{"formula": "neutral aqueous hydrolysis of Si(OH)3–NHBH2 (a cluster mimicking SiBN) at the Si–N bond", "case": "in pure water, 3 extra waters treated explicitly, direct reaction without adduct formation, not the most favorable pathway found", "xc": "ωB97M-V/C-PCM//B3LYP-D4", "remark": "this method missed its lab check; ωB97M-V's Si-N barriers are far below those from measured etch rates", "free energy of activation ΔG_act (25 °C, max. rise from reactants or any prior minimum) [kJ/mol]": 124.1}
{"formula": "the aqueous equilibrium [Ca(H2O)9]²⁺ + Cl⁻ ⇌ [CaCl(H2O)6]⁺ + 3 H2O", "xc": "LC-ωPBE-D3(BJ)/SMD//B3LYP-D4 with no outer waters", "remark": "the same calculation in ωB97M-V/SMD missed its lab check; the method's mean absolute error on like measurements is 8.8 log units", "lg K for complex formation at 25 °C": 9.7}
{"formula": "MoPt2-type WPt2", "case": "r²SCAN geometry, a < b < c setting", "xc": "HSE06 + Boltzmann transport with a constant relaxation time", "remark": "the same calculation in r2SCAN missed its lab check on Hall coefficients for a constant mean free path; so anisotropic that a polycrystal's value can lie far from the mean", "ordinary RH (B ∥ a, B → 0, 295 K) [×10⁻¹⁰ m³/C]": 4.77, "low-field Hall coefficient R0 for H ∥ b at T = 295 K [×10⁻¹⁰ m³/C]": 1.03, "ordinary Hall coefficient R0 in the low-field limit (T = 295 K, H ∥ c, negative for electrons) [×10⁻¹⁰ m³/C]": 1.65, "low-field ordinary Hall constant at 295 K, averaged over field directions (positive if hole-like) [×10⁻¹⁰ m³/C]": 2.48}
{"formula": "gas-phase reaction HfF4 + H2O → HfF3(OH) + HF", "xc": "PBE0-D3(BJ)", "remark": "not checked against measurements", "reaction enthalpy ΔHr at T = 298 K [kJ/mol]": 39.8, "reaction entropy change at 298 K, 1 bar [J/(mol K)]": 16}
{"formula": "the reaction HI* → H* + I* on Rh(111) precovered with 6.0 I per nm²", "case": "1.01 nm² cell", "xc": "r2SCAN+rVV10//rev-vdW-DF2", "remark": "not checked against measurements; the slab's lower magnetic state isn't used", "reaction energy relative to isolated adsorbed species, without coadsorbate interactions [eV]": -1.00}
{"formula": "r-TiO2 (rutile phase)", "case": "(110) film at +3% biaxial strain, space group Ima2", "xc": "DFT-PBEsol", "remark": "not checked against measurements", "E(strained) − E(stress-free) [meV per formula unit]": 66.0, "in-plane stress (σxx + σyy)/2 (tensile positive) [GPa]": 10.1}
{"formula": "the aqueous cleavage of the Si-O bond of Si(OH)3-OSi(OH)3 (a cluster model of SiO2) by F⁻", "case": "6 further explicit waters, etchant at 1 mol/L, associative path", "xc": "ωB97M-V/SMD//B3LYP-D4", "remark": "this method missed its lab check", "contribution of the gas-phase electronic energy to Δ‡G at T = 25 °C [kJ/mol]": 53.6, "continuum solvation term of the activation Gibbs energy ΔG‡ at 25 °C [kJ/mol]": 3.9, "zero-point energy contribution to the Gibbs free energy of activation at 25 °C [kJ/mol]": -0.8, "thermal contribution to the activation enthalpy (excluding zero-point energy) at 25 °C [kJ/mol]": 1.6, "ΔG‡ − ΔH‡ at 25 °C (entropic term, −TΔS‡) [kJ/mol]": -4.3}
{"formula": "amorphous SiO2 with 4.1 OH/nm²", "case": "reaction [C11H19O2]* + Mo(CO)6 → [C11H19O2]Mo(CO)5* + CO at a full inhibitor layer of 2,2,6,6-tetramethyl-3,5-heptanedione (enol) (bound by Hthd + OH* → C11H19O2* + H2O; 1.4 per nm²), surface cell area 1.45 nm²", "xc": "ωB97M-V//r2SCAN+rVV10", "remark": "not checked against measurements; one patch of a glass that a learned potential made; the reference layer relaxed to a lower form; the slab has a lower form", "adsorbed-product state energy with respect to the isolated reactants [eV]": 0.76, "overall energy change of reaction from isolated reactants to isolated products [eV]": 0.93}